First-principles data

Crystal	Symmetry	Theory	Absolute difference between majority- and minority-spin VBM energies [eV]	Opposite-spin conduction band edge above the CBM [eV]
C16H10CuF6N2O2	No. 2	r2SCAN+rVV10	0.07	1.01
zinc chromium vanadium oxide (Zn2CrV3O8)	No. 148	r2SCAN+U	1.12	0.76
Ba3Mo2O2(PO4)4	P-1	r2SCAN+U	1.06	0.60
manganese scandium selenide (MnSc3Se6)	No. 148	r2SCAN	0.25	1.18